Calculated properties

LAK on r2SCAN geometries run on amorphous indium gallium zinc oxide with an atomic ratio of In:Ga:Zn = 3:2:1, O atom (bonded to 1 In and 2 Ga; 2.99 Å from the defect) at interstitial H (charge -1; as a hydroxyl; nearest metals Ga at 2.5 Å, In at 2.7 Å, In at 2.9 Å, In at 2.9 Å and In at 3.0 Å) (remark: such values missed their lab check; a learned potential made the glass; it may ionize in a larger cell; metals trap two of the electrons, and in HSE06 such forms are almost never as stable as charge +1; includes a lasting rearrangement of the glass) finished: ¹⁷O NMR quadrupolar coupling parameter C_Q = 3.68 MHz
DFT-r2SCAN run on amorphous Ga-Zn oxide (Ga:Zn = 1:2), O atom (bonded to 1 Ga and 3 Zn at 1.86 to 2.04 Å), defect-free, quenched sample 4 (remark: such values missed their lab check; a learned potential made the glass) finished: ¹⁷O NMR quadrupolar coupling parameter C_Q = 2.48 MHz, quadrupolar asymmetry parameter ηQ = 0.62
DFT-r2SCAN run on amorphous Ga2O3, O atom (bonded to 2 Ga at 1.77 to 1.79 Å), defect-free, quenched sample 8 (remark: such values missed their lab check; a learned potential made the glass) finished: ¹⁷O NMR quadrupolar coupling parameter C_Q = -5.69 MHz, quadrupolar asymmetry parameter ηQ = 0.22
LAK on r2SCAN geometries run on In-Ga-O in the amorphous phase (In:Ga at. ratio 2:1), O atom (bonded to 4 In; 3.10 Å from the defect) at an O vacancy holding one H (charge +1; as H on metal; the missing O was bonded to 4 In; nearest metals In at 2.0 Å, In at 2.2 Å, In at 2.3 Å, In at 2.6 Å and In at 3.6 Å) (remark: such values missed their lab check; a learned potential made the glass) finished: ¹⁷O NMR quadrupolar coupling parameter C_Q = 2.36 MHz